ZrSnS2Se2 (Pmn21), 2D form, 3 layers / HSE06+D3(BJ) / calculated smallest direct gap: 1.469 eV
CdHgZnSe3 (Cm), (010) surface, 10.5 Å film / HISS / calculated smallest direct gap: 2.184 eV
Ag2GeS2Se (Cmc21) / HSE12s / calculated smallest direct gap: 1.649 eV
Ga2Si2O7 (C2/m), (110)-oriented surface, 4.8 Å film / HISS / calculated smallest direct gap: 6.041 eV
Th2N2S (P-3m1), (11-20)-oriented surface, 4.0 Å film / hybrid DFT (HSE06) / calculated smallest direct gap: 2.395 eV
Sb4STe5 (Cm), 2D form, 3 layers / DFT-PBEsol (remark: doubtful: the gap is so narrow that the bands may be crossed or inverted) / calculated smallest direct gap: 0.100 eV
CaCuO2 (Cmcm), (001) surface, 7.7 Å film / r²SCAN+D3(BJ)-ATM / calculated smallest direct gap: 0.818 eV
MgHfO3 (R-3), (10-11) surface, 4.4 Å film / HSEsol / calculated smallest direct gap: 5.492 eV
Y2SSeH2 (P-3m1) / HISS / calculated smallest direct gap: 3.250 eV
CsAsF4 (C2), (100)-oriented surface, 19.0 Å film / DFT-PBEsol / calculated smallest direct gap: 4.764 eV
KLi2Sb, (010)-cut slab, about 14 Å thick (on the ordered crystal's own axes), with In for the outermost Li / HISS+SOC / calculated smallest direct gap: 1.629 eV
Bi5SbS3Te6 (Cm), 2D form, 2 layers / HISS+SOC (remark: doubtful: the gap is so narrow that the bands may be crossed or inverted) / calculated smallest direct gap: 0.110 eV
Sc2S2Se (Immm), (100)-oriented surface, 14.9 Å film / GAM / calculated smallest direct gap: 1.326 eV
GaAlNP (Pmc21), (110)-oriented surface, 9.1 Å film / r²SCAN+D3(BJ)-ATM / calculated smallest direct gap: 1.922 eV
Mg2Al2Se3Te2 (P-3m1), 2D form, 1 layer / HSE06+D3 / calculated smallest direct gap: 3.211 eV / hole mass (harmonic mean over directions): 0.516 m_e
Mg2Zn3S4Se (I-4m2), (100)-oriented surface, 7.8 Å film / optPBE-vdW / calculated smallest direct gap: 2.363 eV